Simulation summary

Compound & Symmetry & Theory & Remark & Result \\
\hline
AuAl & P2$_1$/m & r²SCAN + Boltzmann transport & this method missed its lab check & xx component of the phonon-limited resistivity tensor at T = 673 K, a direction 43.0 μΩ cm; yy component of the phonon-limited resistivity tensor at T = 673 K, b direction 34.6 μΩ cm; phonon-limited resistivity at 673 K, zz component 19.0 μΩ cm; phonon-limited ρ$_{xz}$ at T = 673 K 1.85 μΩ cm; average electrical resistivity over crystal directions at 673 K, phonon scattering only 28.5 μΩ cm \\
4H-Ag & P63/mmc & RPBE + Boltzmann transport & - & phonon-limited electrical resistivity along a at 673 K 5.41 μΩ cm; ρ$_{ph}$ along the c axis at 673 K 5.27 μΩ cm; average electrical resistivity over crystal directions at 673 K, phonon scattering only 5.36 μΩ cm \\
hexagonal Laves phase ReBe$_2$ & - & PBEsol + Boltzmann transport & the same calculation in r2SCAN missed its lab check & phonon-limited electrical resistivity along a at 673 K 42.1 μΩ cm; ρ$_{ph}$ along the c axis at 673 K 28.7 μΩ cm; average electrical resistivity over crystal directions at 673 K, phonon scattering only 36.4 μΩ cm \\
alpha-titanium & - & RPBE + Boltzmann transport & the lattice has imaginary phonons at 295 K in one or more functionals; the mean free path is too short for Boltzmann transport to be reliable & phonon-limited electrical resistivity along a at 673 K 111 μΩ cm; ρ$_{ph}$ along the c axis at 673 K 110 μΩ cm; average electrical resistivity over crystal directions at 673 K, phonon scattering only 111 μΩ cm \\
tungsten aluminum boride MAB phase & - & PBEsol + Boltzmann transport & the same calculation in r2SCAN missed its lab check & phonon-limited electrical resistivity along a at 673 K 29.4 μΩ cm; electron-phonon resistivity at 673 K along [010] 140 μΩ cm; ρ$_{ph}$ along the c axis at 673 K 50.6 μΩ cm; average electrical resistivity over crystal directions at 673 K, phonon scattering only 49.3 μΩ cm \\
V3B4 & Immm & PBEsol + Boltzmann transport & the same calculation in r2SCAN missed its lab check & phonon-limited electrical resistivity along a at 673 K 23.1 μΩ cm; electron-phonon resistivity at 673 K along [010] 30.1 μΩ cm; ρ$_{ph}$ along the c axis at 673 K 28.6 μΩ cm; average electrical resistivity over crystal directions at 673 K, phonon scattering only 26.9 μΩ cm \\